Calculated properties

RPBE predicts that the (100) facet of Pd21Ge8 in I4_1/a, No. 88 (remark: on the PdGe side of (100), C next to Pd, O to Ge and Pd) has a RPBE energy barrier for dissociative chemisorption of CO2(g) of 1.672 eV, a final-state energy EFS for CO2 dissociation (adjacent fragments, RPBE) of 0.97 eV and a RPBE transition-state energy for CO2 dissociation of 1.67 eV.

HSE predicts that ordered CdTe0.75S0.25 in P-43m, No. 215 has a HSE06 hole complexity factor of 1.9, a mh* in the lightest direction (HSE06) of 0.60 m_0, a maximum effective mass of holes over all directions with the HSE06 hybrid functional of 0.60 m_0, a HSE06 minimum direct VB1–VB2 splitting near the VBM of 0.00 eV, an assured valence-band Fermi surface complexity factor Nv*K* from HSE06 of 1.9 and an assured m*_DOS,h (HSE06) of 0.91 m_0.